Computed values

Hg2 S1 Te1 [P-4m2, #115], +2% biaxial strain parallel to (001) by r2SCAN+rVV10 => energy difference ΔE with respect to the unstrained lattice 2.665 meV atom⁻¹, avg. in-plane stress (+ = tension) 0.695 GPa
Ta1 W5 [Cmmm, #65], -3.6% [001] uniaxial strain by SevenNet-l3i5 (machine-learned potential) => energy difference ΔE with respect to the unstrained lattice 15.75 meV atom⁻¹, axial stress under uniaxial loading (tensile positive) -8.528 GPa
Al3 As1 P2 [Imm2, #44], -0.8% biaxial strain parallel to (001) by GFN1-xTB (tight binding) => energy difference ΔE with respect to the unstrained lattice 0.850 meV atom⁻¹, avg. in-plane stress (+ = tension) -0.805 GPa
Al2 Ga1 N3 [I-4m2, #119], +2.4% [100] uniaxial strain by PET-OMat-S (machine-learned potential) => energy difference ΔE with respect to the unstrained lattice 5.790 meV atom⁻¹, axial stress under uniaxial loading (tensile positive) 6.943 GPa
In4 P1 Sb3 [Cm, #8], +2% [001] uniaxial strain by SevenNet-l3i5 (machine-learned potential) => energy difference ΔE with respect to the unstrained lattice 1.853 meV atom⁻¹, axial stress under uniaxial loading (tensile positive) 0.894 GPa
Cl2 H1 K3 [P-3m1, #164], +0.75% [11-20] uniaxial strain by PBEsol => energy difference ΔE with respect to the unstrained lattice 0.095 meV atom⁻¹, axial stress under uniaxial loading (tensile positive) 0.146 GPa
Mg3 Se1 Te3 Zn1 [Cm, #8], -1.5% biaxial strain parallel to (100) by r²SCAN => energy difference ΔE with respect to the unstrained lattice 3.479 meV atom⁻¹, avg. in-plane stress (+ = tension) -1.238 GPa
Ge1 O4 Si1 [Cmmm, #65], (001) in-plane biaxial strain of -3%, no out-of-plane cell relaxation by r²SCAN => energy difference ΔE with respect to the unstrained lattice 33.50 meV atom⁻¹, avg. in-plane stress (+ = tension) -21.95 GPa
As1 Ca4 Cl1 S1 Se1 [I-4m2, #119], [100] axis strained by +1%, remaining dimensions unchanged by PBEsol => energy difference ΔE with respect to the unstrained lattice 0.863 meV atom⁻¹, axial stress under uniaxial loading (tensile positive) 1.112 GPa
AgAuSn8 [C222], +1% biaxial strain in the (100) plane by r²SCAN (remark: doubtful) => energy difference ΔE with respect to the unstrained lattice 1.493 meV atom⁻¹
Al1 Ga3 P2 Sb2 [R3m, #160], +1.2% [11-20] uniaxial strain by r2SCAN+rVV10 => energy difference ΔE with respect to the unstrained lattice 0.875 meV atom⁻¹, axial stress under uniaxial loading (tensile positive) 1.053 GPa
Ga1 In3 N7 Sc3 [R3m, #160], -0.5% biaxial strain parallel to (0001) by PBEsol => energy difference ΔE with respect to the unstrained lattice 0.817 meV atom⁻¹, avg. in-plane stress (+ = tension) -2.294 GPa
Cd1 S3 Zn2 [I-4m2, #119], (001) in-plane biaxial strain of +3%, no out-of-plane cell relaxation by vdW-DF-cx => energy difference ΔE with respect to the unstrained lattice 16.30 meV atom⁻¹, avg. in-plane stress (+ = tension) 3.711 GPa
Ge1 Ru2 Si1 Y1 [I4mm, #107], (001) in-plane biaxial strain of +3%, no out-of-plane cell relaxation by PET-OMat-S (machine-learned potential) => energy difference ΔE with respect to the unstrained lattice 30.75 meV atom⁻¹, avg. in-plane stress (+ = tension) 8.935 GPa
copper(I) oxide (Cu2O) [Pn-3m, #224], +1.5% biaxial strain parallel to (111) by PET-MAD-S 1.6 (machine-learned potential) => energy difference ΔE with respect to the unstrained lattice 0.937 meV atom⁻¹, avg. in-plane stress (+ = tension) 0.761 GPa
α-PbO2-type GeO2 [Pbcn], -0.75% biaxial strain in the (001) plane by LAK => energy difference ΔE with respect to the unstrained lattice 2.523 meV atom⁻¹, avg. in-plane stress (+ = tension) -4.182 GPa
scheelite-type CaMoO4 [I41/a], +2% biaxial strain in the (001) plane, other dimensions held by LDA => energy difference ΔE with respect to the unstrained lattice 6.887 meV atom⁻¹, avg. in-plane stress (+ = tension) 4.240 GPa
S2 Sc2 Se1 [Immm, #71], +2% [001] uniaxial strain by PBEsol => energy difference ΔE with respect to the unstrained lattice 1.607 meV atom⁻¹, axial stress under uniaxial loading (tensile positive) 1.285 GPa
2H-gallium(II) sulfide, [0001] axis strained by +2.25%, remaining dimensions unchanged by vdW-DF-C09 => energy difference ΔE with respect to the unstrained lattice 1.129 meV atom⁻¹, axial stress under uniaxial loading (tensile positive) 0.689 GPa
Sn2S3Se [P-1], +1.6% biaxial strain in the (100) plane by r2SCAN+D3(BJ)-ATM => energy difference ΔE with respect to the unstrained lattice 5.606 meV atom⁻¹, avg. in-plane stress (+ = tension) 2.240 GPa
Cl1 H6 I1 O2 [R3m, #160], -2% biaxial strain parallel to (0001) by rVV10 => energy difference ΔE with respect to the unstrained lattice 0.966 meV atom⁻¹, avg. in-plane stress (+ = tension) -0.545 GPa
O8 Sc3 Y1 [Cm, #8], +1.6% biaxial strain parallel to (010) by r²SCAN => energy difference ΔE with respect to the unstrained lattice 4.860 meV atom⁻¹, avg. in-plane stress (+ = tension) 4.409 GPa
TiV2MoO6 [R3], +2.4% biaxial strain in the (11-20) plane, other dimensions held by PBEsol (remark: doubtful: two programs disagree under PBEsol) => energy difference ΔE with respect to the unstrained lattice 18.04 meV atom⁻¹
cubic aluminum nitride [F-43m, #216], -0.5% [111] uniaxial strain by PBEsol+D3(BJ) => energy difference ΔE with respect to the unstrained lattice 0.375 meV atom⁻¹, axial stress under uniaxial loading (tensile positive) -2.097 GPa
hexagonal delafossite ScCuO2, -2% [1-100] uniaxial strain by SevenNet-0 (machine-learned potential) => energy difference ΔE with respect to the unstrained lattice 2.293 meV atom⁻¹, axial stress under uniaxial loading (tensile positive) -2.816 GPa
silicon (Si) [Ia-3, #206], [111] axis strained by +2.4%, remaining dimensions unchanged by PET-MAD-S 1.6 (machine-learned potential) => energy difference ΔE with respect to the unstrained lattice 5.715 meV atom⁻¹, axial stress under uniaxial loading (tensile positive) 4.045 GPa
digallium pentatelluride (Ga2Te5) [I4/m, #87], +3.6% shear deformation between [001] and [110] by PBEsol => energy difference ΔE with respect to the unstrained lattice 2.152 meV atom⁻¹, shear stress 0.639 GPa
Ca1 O5 Pb1 Zr1 [P-1, #2], +1.2% [100] uniaxial strain by r2SCAN+rVV10 => energy difference ΔE with respect to the unstrained lattice 0.893 meV atom⁻¹, axial stress under uniaxial loading (tensile positive) 1.708 GPa
Ge1 Sn1 [F-43m, #216], +4.5% biaxial strain parallel to (001) by GFN1-xTB (tight binding) => energy difference ΔE with respect to the unstrained lattice 23.19 meV atom⁻¹, avg. in-plane stress (+ = tension) 2.854 GPa
Al1 O3 Sr1 [Pm-3m, #221], +4.5% shear deformation between [110] and [001] by CHGNet 0.3.0 (machine-learned potential) => energy difference ΔE with respect to the unstrained lattice 3.476 meV atom⁻¹, shear stress 2.210 GPa
Se2 Te1 [C2/m, #12], (100) in-plane biaxial strain of -4.5%, no out-of-plane cell relaxation by r2SCAN+D3(BJ) => energy difference ΔE with respect to the unstrained lattice 40.75 meV atom⁻¹, avg. in-plane stress (+ = tension) -4.711 GPa
As1 B2 P1 [P-4m2, #115], -3.6% [100] uniaxial strain by PET-MAD-S 1.6 (machine-learned potential) => energy difference ΔE with respect to the unstrained lattice 17.45 meV atom⁻¹, axial stress under uniaxial loading (tensile positive) -12.84 GPa